First-principles data

* orthorhombic aluminum vanadium oxide (Al2VO5) (Cmcm), (001) slab, thickness t = 14.3 Å: MACE-MPA-0 (machine-learned potential) surface energy σ 0.99 J m-2
* Sc4Ru3Si, (110) film, about 9 Å thick (on the ordered crystal's own axes): r2SCAN meta-GGA density of states within about 0.2 eV of the Fermi energy 0.742 states/eV per atom
* MgCoB (P4/nmm), neutral Mg vacancy, 24-atom cell: r2SCAN meta-GGA density of states within about 0.4 eV of the Fermi energy 0.342 states/eV per atom
* tetragonal Mg-Ti-Ga compound MgTi2Ga2 (P4/mbm), (101) slab, thickness t = 9.2 Å: EV93 density of states within about 0.2 eV of the Fermi energy 0.794 states/eV per atom
* monoclinic ZrSe2I2 (C2/m), atomically thin sheet, layer count 4: HSE06+D3 valence band maximum below the vacuum level 6.29 eV
* trigonal Co-Cu-In compound CoCu3In6 (P3m1), (11-20) slab, thickness t = 8.9 Å: BEEF-vdW work function 4.42 eV
* tetragonal lanthanum oxide (La2O) (P4/mmm), C substituting for O, 1 out of 8: SevenNet-l3i5 (machine-learned potential) substitution energy 5.58 eV
* A15 Cr3Ir, Ru substituting for Cr, 1 out of 24: HSE06 hybrid DFT density of states within about 0.4 eV of the Fermi energy 0.756 states/eV per atom